With r²SCAN, we obtain for IrSCl [Pmmn, orthorhombic] an optical dielectric constant calculated with r2SCAN of 17.73. Calculations on ordered In0.5Al0.5Sb [P-4m2, tetragonal] with r²SCAN yield an optical dielectric constant calculated with r2SCAN of 12.00.